We ran PET-OMat-S (machine-learned potential) on a Sb dopant on a Ge site (next to 3 Si and 1 Sn) in Ge6Si5Sn (P2) (1/12 substitution) and found that its substitution energy E_sub is 0.7 eV.

We ran optB86b-vdW on a Na dopant on a Mg site (site 1 of 2) in beta-magnesium molybdate (C2/m) (1/8 substitution) (remark: doubtful: it includes the strain energy of another functional's geometry) and found that its substitution energy E_sub is 4.4 eV.

When Sn substituting for Mg in MgO (Fm-3m) (1 in 16) is calculated with LAK (remark: doubtful: it includes the strain energy of another functional's geometry), the substitution energy E_sub is 7.5 eV.

When a Rh dopant on a Co site in Co3Si (P63/mmc) (1/18 substitution) is calculated with HSE06, the substitution energy E_sub is -0.8 eV.

We ran PBEsol on a P dopant on a S site (next to 3 Cu and 1 Ge) in copper germanium sulfide (Imm2) (1/15 substitution) and found that its substitution energy E_sub is 1.0 eV.

When Fe substituting for Mn in BaMnRhP2 (I-4m2) (1 in 5) is calculated with PBEsol, the substitution energy E_sub is -0.1 eV.

When a K dopant on a Rb site in ClIRb (P-1) (1/10 substitution) is calculated with r2SCAN (remark: doubtful: it includes the strain energy of another functional's geometry), the substitution energy E_sub is 0.1 eV.

We ran HSE06 on Re substituting for Mg in NiAs-type MgTe (P63/mmc) (1 in 18) (remark: doubtful: it includes the strain energy of another functional's geometry) and found that its substitution energy E_sub is 4.5 eV.

We ran N12 on Zr substituting for Yb (20-fold site) in YbCuAl2 (C2/m) (1 in 9) (remark: doubtful: it includes the strain energy of another functional's geometry) and found that its substitution energy E_sub is 0.6 eV.

When a Rh dopant on a Ru site in RuSn2 (I4/mcm) (1/8 substitution) is calculated with MACE-MPA-0 (machine-learned potential), the substitution energy E_sub is -0.8 eV.

We ran PBEsol on P substituting for C in Ta3Al2C (P4132) (1 in 4) (remark: doubtful) and found that its substitution energy E_sub is 0.7 eV.

When an Ir dopant on a Ge site in Co7Ge6Ti4 (Im-3m) (1/12 substitution) is calculated with HSE06 (remark: doubtful: it includes the strain energy of another functional's geometry), the substitution energy E_sub is 0.4 eV.